First-principles data

According to SCAN, rock-salt CV in Fm-3m has a bulk elastic modulus of 337 GPa.
According to DFT (LDA), MoO6W in Pmc2_1 (ε_[010] = +1%, uniaxial) has a calculated minimum direct band gap of 2.430 eV.
At the DFT (LDA) level, B2Fe3Ni in Cmcm (biaxially strained by +2% in the (001) plane, cell otherwise fixed) shows a density of states N(E) averaged over approximately E_F ± 0.4 eV of 0.700 states/eV per atom, a near-E_F spin polarization of -28.27 % and a maximum site-projected spin moment of 2.322 Bohr magnetons.
According to DFT (PBEsol), MoN5Nb4 in R-3m has an a of 3.097 Å, a c of 37.47 Å, a crystallographic density D_x of 8.602 g/cm³, a mean nearest-neighbor separation of 2.175 Å, a d_min(N–first shell) of 2.163 Å and a first-shell N bond distance (max.) of 2.201 Å.
According to DFT (PBE), MgTe2Zn in P-4m2 has a lowest optical phonon frequency at Γ (imaginary shown as negative) of 51.72 1/cm.
At the PET-OMat-S (machine-learned potential) level, CoNi4Si10 in R-3m (remark: without LO-TO splitting) shows a highest phonon wavenumber at q = 0 (without LO–TO splitting) of 402 1/cm.
At the DFT (PBE) level, an atomically thin sheet of GaSe shows an effective mass of electrons of 0.16 m0.
According to BLYP, an atomically thin sheet of Ge2InS5Sb has a calculated minimum direct band gap of 0.972 eV.